* bixbyite In2O3 (Ia-3), Au on In's site, charge +1, spin 1/2, on the In site with 6 O at a mean 2.18 Å, about Ci symmetry, nucleus: In with 6 O at 2.12 to 2.28 Å, 3.38 Å from the atom with the most spin, mean of 2 alike: DD-PBE0 on HSE06 geometries (remark: this charge is never the stable one; the isotropic part lacks core polarization) A_iso(¹¹⁵In) -52.4 MHz, axial hyperfine parameter b for indium-115 (with A∥ = a + 2b) -0.86 MHz
* gallium zinc oxide (amorphous, 5 Ga per 1 Zn), O atom (bonded to 2 Ga and 1 Zn; 2.85 Å from the defect) at an O vacancy (charge 0; the missing O was bonded to 2 Ga and 1 Zn; nearest metals Ga at 1.4 Å, Ga at 1.6 Å, Zn at 2.3 Å, Ga at 2.8 Å and Ga at 3.2 Å): DFT-r2SCAN (remark: not checked against measurements; a learned potential made the glass; with the core hole its sign may differ) initial-state O 1s core-level shift (CLS) from the mean O binding energy in the defect-free film 0.26 eV, O 1s binding energy shift in the initial-state approximation, relative to the same atom without the defect 0.20 eV
* α-quartz silicon(IV) oxide, boron substituting for silicon adjacent to hafnium substituting for silicon (BSi–HfSi), charge 0, spin 1/2, about C1 symmetry, nucleus: Hf with 4 O at 1.90 to 2.03 Å, part of the defect, 2.03 Å from the atom with the most spin: DFT-HSE06 Voronoi atomic spin population ρ 0.004 electrons, PAW-sphere p spin population of the atom 0.002 electrons, d-orbital spin population in the atom's PAW sphere -0.001 electrons
* HfN (Fm-3m), Mg migration by the vacancy mechanism, on Hf's site, paired with a vacancy of Hf, rich limits set by the pure elements or spontaneous vacancies, ignoring other compounds: PBEsol on r2SCAN geometries (remark: the same calculation in r2SCAN missed its lab check; diffusion in real samples may be far faster) activation energy of diffusion with equilibrium vacancies, Hf-rich 6.42 eV, activation energy of diffusion with equilibrium vacancies, N-rich 4.52 eV